Calculated properties

crystal & symmetry & method & remark & result \\
\hline
CCr₂NpSi₂ & P4/mmm & DFT (r2SCAN) & - & electronic density of states N(E_F) with SO coupling 0.39 per eV per atom \\
IrNi₄Ti₅ & P4/mmm & DFT (r2SCAN) & - & electronic density of states N(E_F) with SO coupling 0.78 per eV per atom; spin-orbit-corrected cohesive energy E_coh 5.25 eV/atom \\
Fe₁₀W₂Y & Immm & DFT (r2SCAN) & - & electronic density of states N(E_F) with SO coupling 0.52 per eV per atom; spin-orbit-corrected cohesive energy E_coh 4.94 eV/atom \\
Mo₂Ta₅ & C2/m & DFT (r2SCAN) & - & electronic density of states N(E_F) with SO coupling 0.88 per eV per atom \\
CaCl₈Pu₂Rb & P2/m & r2SCAN+rVV10 & - & electronic density of states N(E_F) with SO coupling 0.71 per eV per atom \\
GaRh₅Ta₄ & Pmmm & DFT (r2SCAN) & - & electronic density of states N(E_F) with SO coupling 0.69 per eV per atom \\
Pd₂Te₃V & P2₁/m & r2SCAN+rVV10 & - & electronic density of states N(E_F) with SO coupling 0.56 per eV per atom \\
Ga₁₀Os₃Tm₂ & P4/mbm & DFT (r2SCAN) & - & electronic density of states N(E_F) with SO coupling 0.18 per eV per atom \\
SnVSe2 & R-3m & DFT (r2SCAN) & - & electronic density of states N(E_F) with SO coupling 0.61 per eV per atom \\
BaAgSn2S6 & C2/c & r2SCAN+rVV10 & - & electronic density of states N(E_F) with SO coupling 0.32 per eV per atom \\
Nb2MoTe4Se2 & R3m & r2SCAN+rVV10 & - & electronic density of states N(E_F) with SO coupling 0.36 per eV per atom \\
Au₂Ba₃Zn & Pnma & DFT (r2SCAN) & - & electronic density of states N(E_F) with SO coupling 0.68 per eV per atom \\
BaMn2Sn2 & I4/mmm & DFT (r2SCAN) & - & electronic density of states N(E_F) with SO coupling 0.14 per eV per atom \\
Bi₃Y₅ & P6₃/mcm & r2SCAN+rVV10 & - & electronic density of states N(E_F) with SO coupling 0.62 per eV per atom \\
BaIr2BP & I4mm & DFT (r2SCAN) & - & electronic density of states N(E_F) with SO coupling 0.24 per eV per atom \\
B₄Ir₄Pr & P4₂/n & DFT (r2SCAN) & - & electronic density of states N(E_F) with SO coupling 0.27 per eV per atom \\
AcGa₃Sr & Cmcm & DFT (r2SCAN) & - & electronic density of states N(E_F) with SO coupling 0.55 per eV per atom \\
CuIrRhTi & Pmmm & DFT (r2SCAN) & - & electronic density of states N(E_F) with SO coupling 0.87 per eV per atom; spin-orbit-corrected cohesive energy E_coh 5.62 eV/atom \\
Ag₄Ba₂InSn₃ & P4̄m2 & DFT (r2SCAN) & - & electronic density of states N(E_F) with SO coupling 0.46 per eV per atom \\
Ba₂Pt₂Sr & P4/mbm & DFT (r2SCAN) & - & electronic density of states N(E_F) with SO coupling 0.30 per eV per atom \\
BaLaRh₂Sb₂ & P3̄m1 & r2SCAN+rVV10 & - & electronic density of states N(E_F) with SO coupling 0.81 per eV per atom \\
Cs3Dy2US6 & C2/m & r2SCAN+rVV10 & 4f levels left out & electronic density of states N(E_F) with SO coupling 0.13 per eV per atom \\
P₂STe₃Y₆ & C2/m & r2SCAN+rVV10 & - & electronic density of states N(E_F) with SO coupling 0.37 per eV per atom \\
CoFeHfTa & F4̄3m & DFT (r2SCAN) & - & electronic density of states N(E_F) with SO coupling 0.50 per eV per atom; spin-orbit-corrected cohesive energy E_coh 5.89 eV/atom \\